Calculated properties

Formula; Space group; Case; Theory; Remark; Result
monoclinic hafnia; P21/c; Nb_Hf-H_i complex, net magnetization 0 μB (q = +2), 1 μB (q = +1), metastable geometry for q = +1; DFT-HSE06; "the pair isn't bound at some charges; such barriers missed their lab check, and real ones can be far lower"; Marcus barrier for electron capture in charge state +2 0.41 eV
gallium arsenide; -; Rh_Ga, total magnetic moment 1 μB for q = +1 and 2 μB for q = 0; DFT-HSE06; "the spin is unsure; such barriers missed their lab check, and real ones can be far lower"; "Marcus barrier for electron capture in charge state +1 1.23 eV; Marcus barrier for hole capture in charge state 0 0.10 eV"
α-quartz silica; P3221; C_Si-Ge_Si complex, total magnetic moment 1 μB for q = +1 and 0 μB for q = 0; DD-r2SCAN; "one vibration describes it poorly; the carrier changes its orbital on the way; such barriers missed their lab check, and real ones can be far lower"; Marcus barrier for hole capture in charge state 0 0.00 eV
monoclinic gallium(III) oxide; -; Hf_Ga-V_Ga complex, first Ga site 4-coordinate by O, mean 1.84 Å, second Ga site 4-coordinate by O, mean 1.84 Å, spin-only moments 2 μB (charge +2) and 1 μB (charge +1); DD-r2SCAN; "one charge is never the lowest (negative U); the pair isn't bound at some charges; the carrier changes its orbital on the way; one vibration describes it poorly; the host also self-traps holes; such barriers missed their lab check, and real ones can be far lower"; Marcus barrier for hole capture in charge state +1 0.00 eV
sphalerite (zinc sulphide); -; S_Zn, total magnetic moment 0 μB for q = 0 and 1 μB for q = -1; DD-r2SCAN; "a lower electronic state was found; the carrier changes its orbital on the way; one vibration describes it poorly; such barriers missed their lab check, and real ones can be far lower"; "Marcus barrier for electron capture in charge state 0 0.11 eV; Marcus barrier for hole capture in charge state -1 0.21 eV"
diamond cubic Si; Fd-3m; Pt on Si's site next to S on Si's site, net spin 0 μB at charge +2 and 1 μB at charge +1; DD-r2SCAN; "the carrier changes its orbital on the way; such barriers missed their lab check, and real ones can be far lower"; "Marcus barrier for electron capture in charge state +2 1.28 eV; classical hole trapping barrier from configuration-coordinate potential energy curves, defect charge +1 before capture 0.05 eV; Marcus barrier for hole capture in charge state +1 0.05 eV"
antiferrodistortive STO; -; Pd_Ti, total magnetic moment 0 μB for q = 0 and 1 μB for q = -1; DFT-r2SCAN; "depends on the cell's size; may include a distortion of the host itself; from an extrapolated curve; such barriers missed their lab check, and real ones can be far lower"; "Marcus barrier for electron capture in charge state 0 0.06 eV; Marcus barrier for hole capture in charge state -1 0.14 eV"
gallium nitride; -; Fe_Ga-V_N complex, net magnetization 5 μB (q = +3), 4 μB (q = +2), metastable geometry for q = +2; DD-r2SCAN; "the carrier moves to other atoms on the way, and a lower barrier may exist; such barriers missed their lab check, and real ones can be far lower"; Marcus barrier for electron capture in charge state +3 1.32 eV
h-boron nitride; -; Si_B, total magnetic moment 0 μB for q = +1 and 1 μB for q = 0; DD-r2SCAN; "other motions may carry the capture; one vibration describes it poorly; the carrier changes its orbital on the way; from an extrapolated curve; such barriers missed their lab check, and real ones can be far lower"; Marcus barrier for hole capture in charge state 0 0.35 eV
bixbyite indium(III) oxide; -; N_O-V_In complex, 6-coordinate In site, mean In–O bond length 2.19 Å, spin-only moments 0 μB (charge +2) and 1 μB (charge +1); DFT-HSE06; "it has rearranged away from the named sites; one charge is never the lowest (negative U); the host also self-traps holes; from an extrapolated curve; such barriers missed their lab check, and real ones can be far lower"; Marcus barrier for hole capture in charge state +1 0.14 eV
4H-silicon carbide; P63mc; P_C-V_C complex, hk configuration on the C sublattice, M = 1 μB (q = +2) and 0 μB (q = +1), metastable geometry in the +2 charge state; DD-r2SCAN; such barriers missed their lab check, and real ones can be far lower; "Marcus barrier for electron capture in charge state +2 1.17 eV; classical hole trapping barrier from configuration-coordinate potential energy curves, defect charge +1 before capture 0.15 eV; Marcus barrier for hole capture in charge state +1 0.13 eV"
HfZrO4; Pc; C on O's site next to interstitial H, on the O site with 2 Hf + 1 Zr neighbours at a mean 2.11 Å, net spin 1 μB at charge 0 and 0 μB at charge -1, in a metastable form at charge -1; HISS; "one charge is never the lowest (negative U); the host also self-traps holes; such barriers missed their lab check, and real ones can be far lower"; Marcus barrier for hole capture in charge state -1 1.05 eV